Calculated properties

Crystal  Symmetry  System  Method  Remark  Result
atomic O adsorbed on β-Si3N4(0001) with 6.0 Cl and 6.0 NH per nm²  -  coverage 0.67 per nm²  rev-vdW-DF2//r²SCAN+rVV10  not checked against measurements; at best metastable, as a reacted form is lower in r2SCAN+rVV10; a bond of the surface opens  adsorption energy E_ads (negative = exothermic) -2.56 eV; adsorption energy referenced to half a gas-phase O2 molecule 0.52 eV
polar orthorhombic ZrO2 (space group 29) with a cation-site Ge fraction of 6.25%  -  (001) film at +2% biaxial strain, one quasi-random Zr30Ge2O64 cell, uniform polarization reversal with oxygen crossing the cation planes, through Pbcm  r²SCAN+rVV10  this method missed its lab check; real films switch at far lower fields  intrinsic coercive field from the maximum slope of the switching path, forward 18.4 MV/cm; theoretical intrinsic coercivity from the steepest slope of the polarization-reversal path, backward 19.0 MV/cm
gaseous InEtCl  -  name: chloro(ethyl)indium  CCSD(T)//ωB97X-D3(BJ)  not checked against measurements  vertical ionisation energy (VIE) 7.72 eV; IP_ad 6.86 eV; EA_v 1.69 eV; adiabatic electron affinity Eea 2.09 eV; VDE of the anion 2.32 eV
Al3Sc  Pm-3m, cubic  gallium-on-scandium substitution (GaSc)  optB86b-vdW on r²SCAN geometries  not checked against measurements  defect formation energy of dissolved Ga, chemical potentials fixed by bulk Ga and bulk Sc 2.73 eV
outward hopping of atomic hydrogen at the Si-terminated C54-type TiSi2(111) surface  -  axes a < b < c, the most weakly bound atom of an adsorbed layer of 10.3 H atoms/nm² (7 per cell), with the others left on the surface, from its most stable site up to 2.15 Å deep to that on the surface, no tunneling  RPBE + harmonic transition-state theory on rescaled rev-vdW-DF2 geometries and vibrations  not checked against measurements; the clean surface is partly reconstructed; the shallow and deep sites lie at nearly one depth; the layer reconstructs the surface, and other reconstructions may be lower  base-10 logarithm of the rate constant in s⁻¹ at 200 °C 8.8; base-10 logarithm of the rate constant in s⁻¹ at 300 °C 9.5; base-10 logarithm of the rate constant in s⁻¹ at 400 °C 10.1
NbNiAs  Pnma, orthorhombic  r2SCAN structure, axes b < a < c  r²SCAN + Boltzmann transport with a constant relaxation time  this method missed its lab check on Hall coefficients for a constant mean free path  ordinary low-field Hall coefficient RH for B ∥ a at 295 K (negative for electrons) 13.4 ×10⁻¹⁰ m³/C; normal Hall coefficient at 295 K (low field along b, negative for n-type conduction) 29.7 ×10⁻¹⁰ m³/C; low-field ordinary Hall coefficient RH at 295 K for B ∥ c -21.5 ×10⁻¹⁰ m³/C; direction-averaged initial slope dρ_H/dB of the ordinary Hall resistivity at 295 K (negative if electron-like) 7.17 ×10⁻¹⁰ m³/C
gaseous AuBr2  -  name: gold dibromide  B2GP-PLYP-D3(BJ)//ωB97X-D3(BJ)  not checked against measurements; includes a large, rough spin-orbit shift; a ground state's spin is unsure; the ion may have a lower form  adiabatic ionization energy (AIE) including structural rearrangement of the cation 10.26 eV
single O atom inserted into amorphous Ru50Ta50  -  in one cell, at the most stable site, with nearby atoms Ta 2.07, Ta 2.11, Ta 2.12, Ta 2.27, Ta 2.29 Å away, without zero-point energy  r2SCAN  not checked against measurements; a learned potential made the glass  solution energy E_sol at the lowest-energy site (per atom, referenced to triplet O2 gas) -3.44 eV
gaseous CrO2Me2  -  name: dimethyldioxochromium  CCSD(T)//ωB97X-D3(BJ)  not checked against measurements; spin-contaminated; an electronic state is unsure  vertical ionisation energy (VIE) 11.35 eV
gas-phase dissociation B(OiPr)2 → B(OiPr) + OiPr  -  -  PBE0-D3(BJ)//ωB97X-D3(BJ)  not checked against measurements  bond strength (BDE, 0 K) 3.80 eV
unsupported (110) nanosheet comprising 5 cationic layers of t-HfO2 (P42/nmc)  -  indexed on a 3.6 × 3.6 × 5.2 Å cell, bare, held to its symmetry  PBEsol on r²SCAN+rVV10 geometries  not checked against measurements  parent-crystal ΔE vs. bulk monoclinic (P21/c) 134.8 meV per cation
fourth transition state in the aqueous cleavage of the Si-N bond of Si(NH2)3-NH2 (a cluster model of silicon nitride) by water (helped by H3PO4)  -  3 further explicit waters, etchant at 1 mol/L, associative path; at this point: Si-N breaks  B3LYP-D4/C-PCM  -  distance between the central Si and the leaving N 3.165 Å; imaginary frequency magnitude 83 1/cm